Formula; Symmetry; System; Theory; Remark; Result
ordered Ga₀.₅Al₀.₅As₀.₇₅Sb₀.₂₅; P3m1; neutral vacant arsenic site (next to 1 Al and 3 Ga), 32-atom cell, from the pure elements; r2SCAN; doubtful; E_f 3.40 eV
ScBN₂; C2/m; (001) slab, 4.9 Å film; PBEsol; -; γ_surf 0.49 J m⁻²
ordered Sr₀.₅Ca₀.₅AgAs; P-3m1; (11-20) slab, 6.7 Å film; HSE06; -; valence band maximum below the vacuum level 4.24 eV
A15 Cr₃Si; -; niobium incorporated on the silicon sublattice, 1 in 8; HISS; -; DOS within ~0.4 eV of EF 0.458 states/eV per atom
Mg3WN3; Cmcm; (001) surface, 4.4 Å film; vdW-DF-cx; -; valence band maximum below the vacuum level 2.72 eV
MgCu2In; Fm-3m; (110) surface, 6.6 Å film; PBEsol; doubtful; DOS within ~0.2 eV of EF 0.413 states/eV per atom
Au₆AgIn₂; -; thin (100)-oriented layer, about 9 Å thick, with Sn for the outermost In; HSE06; -; theoretical VBM–CBM gap 0.00 eV
B5N2P2As; I-4m2; -; r2SCAN; -; "lattice constant a 3.007 Å; lattice constant c 21.31 Å"
ScIn2GaN4; R3m; Si substituting for In (site 2 of 2), 1 in 8; HSE06; doubtful: it includes the strain energy of another functional's geometry; energy of substitution 0.30 eV
ordered CaSn₀.₅Si₀.₅O₃; C2/m; -; r2SCAN; doubtful: the cell and its end members may not have kept one structure; CaSnO₃–CaSiO₃ mixing energy (Cmcm endmembers as reference) 47.23 meV/atom
TbNi4Au; F-43m; -; PBEsol; -; "DOS within ~0.4 eV of EF 1.956 states/eV per atom; near-EF spin polarization -59.83 %; largest single-site spin moment (m_max) 6.032 μ_B"
Zr₂Ta₃Ge₄; P2₁/c; (010) slab, 13.9 Å film; HSEsol; doubtful: it includes the strain energy of another functional's geometry; γ_surf 2.47 J m⁻²
Ag₂ZnSnS₃Te; P1; chlorine incorporated on the tellurium sublattice, 1 in 5; r2SCAN; -; largest single-site spin moment (m_max) 0.150 μ_B
ordered NbNiGe₀.₅Si₀.₅; Pmc2₁; -; HSE06; doubtful: it includes the strain energy of another functional's geometry; formation energy -0.69 eV/atom
NbV₄Pt₅; P4/mmm; -; HISS; -; DOS within ~0.4 eV of EF 0.425 states/eV per atom
TiNb₂Ru₆Al₃; I4/mmm; neutral vacant ruthenium site (next to 4 Al and 4 Nb), 24-atom cell; r2SCAN; -; "mean outward NN displacement Δr around the defect -0.021 Å; maximum atomic displacement in the host lattice 0.058 Å"
Al₂B₃As₃Sb₂; Imm2; (010) slab, 7.5 Å film; PET-MAD-S 1.6 (machine-learned potential); doubtful: the cells may differ in a second way, such as a distortion that only some of them made, so their differences needn't come from the stated change; γ_surf 0.84 J m⁻²
CdSiN2; I-42d; (110) surface, 6.7 Å film; HSE06; -; valence band maximum below the vacuum level 6.06 eV
Nb3Al2C; P4132; Cr substituting for Nb, 1 in 24; PBEsol; doubtful; energy of substitution 1.24 eV
TiS₃; P2₁/m; bismuth incorporated on the sulfur sublattice (site 2 of 3), 1 in 24; MACE-MPA-0+D3(BJ) (machine-learned potential); doubtful; energy of substitution 1.10 eV
V₂OH₂F₂; C2/c; -; PET-OMat-S (machine-learned potential); -; atomic volume 11.7 A^3/atom
Nb₂Sn₃Pb; Fdd2; -; PBEsol; -; "DOS within ~0.4 eV of EF 0.539 states/eV per atom; modulus of rigidity (Hill average) 50.52 GPa; Young's modulus (Voigt–Reuss–Hill average) 130.5 GPa; highest zone-center phonon frequency of the computed cell 234.8 cm^-1; NbSn₂–NbPb₂ mixing energy (Fddd endmembers as reference) 8.378 meV/atom; VRH Poisson's ratio 0.292"
IrNi4; I4/m; -; r2SCAN; -; net spin moment 0.73 μB/atom
ordered LaIn₀.₂₅Ga₀.₇₅; R-3m; (11-20) slab, 5.3 Å film; PBEsol; doubtful: the cells may differ in a second way, such as a distortion that only some of them made, so their differences needn't come from the stated change; γ_surf 0.89 J m⁻²